DFT results

HSE03 run on CuPt-ordered AlInP₂(112̄0) (R3m), d_slab = 4.0 Å finished: ionization energy = 6.07 eV
SCAN run on InGaAlAs3 (Imm2), (100) surface, 8.2 Å film finished: calculated band gap = 1.19 eV
r²SCAN+D3(BJ) run on Pt₂Se₆Sn (P3̄m1), neutral O at an interstitial site, 36-atom host supercell finished: density of states within about 0.4 eV of the Fermi level = 0.105 states/eV per atom
vdW-DF-cx run on O₈ScTa₂Y (P2), neutral Y on the Ta site (site 2 of 2), 24-atom host supercell finished: net spin moment of the cell = 2 μB, largest spin moment on one atom = 0.379 μB
PBE run on CrMnTe₂(112̄0) (R3m), d_slab = 8.9 Å finished: density of states within about 0.2 eV of the Fermi level = 0.635 states/eV per atom, spin polarisation near the Fermi level = 11.40 %, largest spin moment on one atom = 4.046 μB
PBE run on titanium(IV) selenide, nanosheet finished: work function = 5.36 eV
MACE-MPA-0 (machine-learned potential) run on marcasite-type ruthenium diarsenide (Pnnm), neutral N at an interstitial site, in the ruthenium-rich limit, using a cell of 24 atoms finished: defect formation energy = 2.09 eV
r2SCAN run on Co₂Cu(1 0 0) (I4/mmm), d_slab = 6.4 Å finished: work function = 4.38 eV
HSE06@PBE run on Cd₃Se₂Te₂Zn (P3m1), neutral Cd on the Se site (next to 3 Cd and 1 Zn), 32-atom host supercell finished: calculated widest gap near the Fermi level = 0.465 eV
PBE run on IrPtSi₂(1 0 0) (Pmn2₁), d_slab = 7.1 Å (remark: doubtful: it includes the strain energy of another functional's geometry) finished: surface energy = 1.93 J/m2
PBE run on trilithium bismuthide, slab model of the (0001) surface, approximately 8 Å thick, with Na on the outermost Li sites finished: electron affinity = 1.84 eV
PBE run on NbP₂Ta(112̄0) (P6̄m2), d_slab = 8.3 Å (remark: doubtful) finished: density of states within about 0.2 eV of the Fermi level = 0.517 states/eV per atom
r2SCAN run on barium lithium fluoride (Pm3̄m) finished: mean electron mass = 0.60 m_e
PBE run on C, sheet finished: work function = 4.25 eV
r2SCAN run on CaCu5-type Co₅Gd (remark: doubtful: it includes the strain energy of another functional's geometry) finished: energy of formation = -0.02 eV/atom
PBEsol run on zinc tin diarsenide (R3m), neutral Zn-site vacancy, 28-atom host supercell finished: density of states within about 0.4 eV of the Fermi level = 0.216 states/eV per atom
MACE-MPA-0 (machine-learned potential) run on Hf4AlNbC6 (C2) finished: energy of formation = -0.66 eV/atom
LDA run on γ-gallium monoselenide (R3m), nanosheet, thickness of 3 layers finished: electron affinity = 4.46 eV; vs measured: GaSe (phase not stated): electron affinity 3.35 eV
MACE-MPA-0 (machine-learned potential) run on Sn3Ge (C2/c) finished: energy of formation = 0.09 eV/atom
r2SCAN run on As₂K₂S₆Sn (P3̄) finished: hole mass (harmonic mean over directions) = 1.162 m_e
PBEsol run on BaAl2B2O7 (R32) finished: lattice constant a = 5.011 Å, lattice constant c = 24.54 Å; vs measured: a = 5.001, c = 24.387 Å (single crystal)
PET-OMat-S (machine-learned potential) run on In₂S₂Se (C2) (remark: without LO-TO splitting) finished: top optical phonon = 300 cm-1
HSE06@PBE run on cubic ruthenium diselenide(0 0 1), d_slab = 5.9 Å finished: electron affinity = 4.19 eV
PBE run on dilithium cyanamide (I4/mmm) finished: lattice constant a = 3.702 Å, lattice constant c = 8.724 Å; vs measured: a = 3.69, c = 8.67 Å (tetragonal)